We ran r2SCAN+rVV10 with HSE06 band edges on a film of WSi$_{2}$(110) [I4/mmm] on ZnS(0001)A [P6$_{3}$mc] [4H polytype] (remark: this method failed a lab check: a barrier's change between two metals on one substrate) and found that its φ$_{Bn}$ is 2.34 eV and its φ$_{Bp}$ is 1.10 eV. When OsAl$_{2}$(101) [I4/mmm] covered by TlAgTe(101) [Pnma] is calculated with r2SCAN+rVV10, the work of separation is 1.52 J m-2, the shortest interfacial contact distance is 2.64 Å and the interfacial dipole shift is -0.79 eV.